TaWFeB2 (space group Cmmm, no. 65) by r2SCAN with spin-orbit coupling in second variation → r2SCAN m_orb at the site with the largest local moment 0.120 Bohr magnetons
Rb2FeBr5 (space group P4/mmm, no. 123) by r2SCAN with spin-orbit coupling in second variation → r2SCAN m_orb at the site with the largest local moment 0.058 Bohr magnetons
MnPtO3 (space group R-3) by r2SCAN with spin-orbit coupling in second variation → r2SCAN m_orb at the site with the largest local moment -0.006 Bohr magnetons
LuMnSi (space group Pnma, no. 62) by r2SCAN with spin-orbit coupling in second variation → r2SCAN m_orb at the site with the largest local moment -0.005 Bohr magnetons
ThMnSi (space group Pnma, no. 62) by r2SCAN with spin-orbit coupling in second variation → r2SCAN m_orb at the site with the largest local moment -0.017 Bohr magnetons
RbBiFe2O5 (space group P4/mmm, no. 123) by r2SCAN with spin-orbit coupling in second variation → r2SCAN m_orb at the site with the largest local moment 0.016 Bohr magnetons
WFeB (space group Pnma, no. 62) by r2SCAN with spin-orbit coupling in second variation → r2SCAN m_orb at the site with the largest local moment 0.112 Bohr magnetons
K2LiCrF6 (space group P4/mmm, no. 123) by r2SCAN with spin-orbit coupling in second variation → r2SCAN m_orb at the site with the largest local moment -0.031 Bohr magnetons
FeNi2Pt (space group P4/mmm, no. 123) by r2SCAN with spin-orbit coupling in second variation → r2SCAN m_orb at the site with the largest local moment 0.064 Bohr magnetons
Cs2FeAuF6 (space group Fm-3m, no. 225) by r2SCAN with spin-orbit coupling in second variation → r2SCAN m_orb at the site with the largest local moment -0.002 Bohr magnetons
Fe2NiIrAl (space group I4mm) by r2SCAN with spin-orbit coupling in second variation → r2SCAN m_orb at the site with the largest local moment 0.040 Bohr magnetons
Rb2MnOsH6 (space group P-3m1, no. 164) by r2SCAN with spin-orbit coupling in second variation → r2SCAN m_orb at the site with the largest local moment 0.025 Bohr magnetons
RbFeF4 (space group P4/mbm, no. 127) by r2SCAN with spin-orbit coupling in second variation → r2SCAN m_orb at the site with the largest local moment 0.009 Bohr magnetons
BaMnPb (space group P4/nmm, no. 129) by r2SCAN with spin-orbit coupling in second variation → r2SCAN m_orb at the site with the largest local moment 0.037 Bohr magnetons
Sr2MnI4F2 (space group P-4m2, no. 115) by r2SCAN with spin-orbit coupling in second variation → r2SCAN m_orb at the site with the largest local moment 0.025 Bohr magnetons
Cs2AgFeF6 (space group P4/mmm, no. 123) by r2SCAN with spin-orbit coupling in second variation → r2SCAN m_orb at the site with the largest local moment 0.010 Bohr magnetons
CrWF6 (space group R-3, no. 148) by r2SCAN with spin-orbit coupling in second variation → r2SCAN m_orb at the site with the largest local moment -0.014 Bohr magnetons
WMnB (space group P4/m, no. 83) by r2SCAN with spin-orbit coupling in second variation → r2SCAN m_orb at the site with the largest local moment 0.027 Bohr magnetons
K2NaCrF6 (space group Fm-3m) by r2SCAN with spin-orbit coupling in second variation → r2SCAN m_orb at the site with the largest local moment -0.025 Bohr magnetons
alpha″-Fe8N by r2SCAN with spin-orbit coupling in second variation → r2SCAN m_orb at the site with the largest local moment 0.047 Bohr magnetons
MnOsIrGa (space group F-43m, no. 216) by r2SCAN with spin-orbit coupling in second variation → r2SCAN m_orb at the site with the largest local moment 0.086 Bohr magnetons
W2MnFe3 (space group P63/mmc, no. 194) by r2SCAN with spin-orbit coupling in second variation → r2SCAN m_orb at the site with the largest local moment 0.008 Bohr magnetons
Ba3BiMnF5 (space group R-3m) by r2SCAN with spin-orbit coupling in second variation → r2SCAN m_orb at the site with the largest local moment 0.057 Bohr magnetons
Pt2MnAl (space group P4/mmm) by r2SCAN with spin-orbit coupling in second variation → r2SCAN m_orb at the site with the largest local moment 0.013 Bohr magnetons